Computed values

Compound, Space group, System, Method, Result
ordered Ga0.8Al0.2P, Imm2, -1% biaxial strain in the (010) plane, DFT-PBE, longest Al–neighbour distance in the first coordination sphere 2.375 Å; lattice strain Δd/d0 of the (010) planes 0.548 %
Al6AuCuHf4, C2/m, +0.5% biaxial strain in the (001) plane, DFT-PBEsol, longest Al–neighbour distance in the first coordination sphere 3.104 Å; lattice strain Δd/d0 of the (001) planes -0.284 %
AlB7N8, Cmm2, -, PBE+D3(BJ), longest Al–neighbour distance in the first coordination sphere 1.703 Å
In2Al3As5, C2, +2% biaxial strain in the (001) plane, DFT-PBE, longest Al–neighbour distance in the first coordination sphere 2.529 Å; lattice strain Δd/d0 of the (001) planes -1.537 %
Al2B3N3P2, Cm, at 20 GPa, DFT (r2SCAN), longest Al–neighbour distance in the first coordination sphere 1.849 Å; relative volume change -8.396 %
ordered Ga0.5Al0.5As, Cm, -0.8% biaxial strain in the (100) plane, DFT-PBEsol, longest Al–neighbour distance in the first coordination sphere 2.466 Å; lattice strain Δd/d0 of the (100) planes 0.375 %
Al4Cu4PdSn, Cm, +1.5% biaxial strain in the (001) plane, DFT-PBEsol, longest Al–neighbour distance in the first coordination sphere 3.141 Å; lattice strain Δd/d0 of the (001) planes -1.472 %
ZnAl6SnN8, Pm, -4.5% uniaxial strain along [010], DFT-PBE, longest Al–neighbour distance in the first coordination sphere 1.951 Å; mean strain normal to the load axis 1.025 %
Al4CoNiRu2, Cmmm, -1% biaxial strain in the (001) plane, DFT (r2SCAN), longest Al–neighbour distance in the first coordination sphere 2.976 Å; lattice strain Δd/d0 of the (001) planes 0.852 %
beta-AlCuO2, -, -, DFT-PBEsol, longest Al–neighbour distance in the first coordination sphere 1.790 Å
AlO3Sc perovskite, Pnma, -2.4% biaxial strain in the (001) plane, DFT-PBE, longest Al–neighbour distance in the first coordination sphere 1.897 Å; lattice strain Δd/d0 of the (001) planes 1.684 %
Al2InLa2Sb, Imm2, -1% biaxial strain in the (001) plane, DFT-PBEsol, longest Al–neighbour distance in the first coordination sphere 2.634 Å; lattice strain Δd/d0 of the (001) planes 0.758 %
ordered AlP0.25As0.75, Amm2, -2.4% biaxial strain in the (001) plane, DFT-PBEsol, longest Al–neighbour distance in the first coordination sphere 2.446 Å; lattice strain Δd/d0 of the (001) planes 2.375 %
Al7Co3Ti6, Pmm2, -, DFT-PBE, longest Al–neighbour distance in the first coordination sphere 2.944 Å
AlB2N3, Cmcm, -, rev-vdW-DF2, longest Al–neighbour distance in the first coordination sphere 1.819 Å
AlGaInSb3, Imm2, -, DFT-PBEsol, longest Al–neighbour distance in the first coordination sphere 2.679 Å
AlBN2, Pmc2_1, +1% uniaxial strain along [100], DFT-PBEsol, longest Al–neighbour distance in the first coordination sphere 1.892 Å; mean strain normal to the load axis -0.161 %
AlGa5N6, Cm, +2.4% biaxial strain in the (001) plane, DFT-PBE, longest Al–neighbour distance in the first coordination sphere 1.953 Å; lattice strain Δd/d0 of the (001) planes -1.090 %
γ′-AlCu3, -, -, DFT (r2SCAN), longest Al–neighbour distance in the first coordination sphere 2.587 Å
ordered In0.5GaAl0.5O3, Cm, +0.8% biaxial strain in the (001) plane, DFT-PBE, longest Al–neighbour distance in the first coordination sphere 1.851 Å; lattice strain Δd/d0 of the (001) planes -0.574 %
ordered AlP0.5As0.25Sb0.25, Pmm2, +3% uniaxial strain along [001], DFT-PBEsol, longest Al–neighbour distance in the first coordination sphere 2.627 Å; mean strain normal to the load axis -0.958 %
Al2AuBi2, C2/c, -0.5% uniaxial strain along [001], DFT-PBEsol, longest Al–neighbour distance in the first coordination sphere 2.596 Å; mean strain normal to the load axis 0.149 %
In5AlP6, Cm, +3% uniaxial strain along [001], DFT (r2SCAN), longest Al–neighbour distance in the first coordination sphere 2.434 Å; mean strain normal to the load axis -1.003 %
RuCuAl4, Cmmm, -1% biaxial strain in the (100) plane, DFT (r2SCAN), longest Al–neighbour distance in the first coordination sphere 3.133 Å; lattice strain Δd/d0 of the (100) planes 0.869 %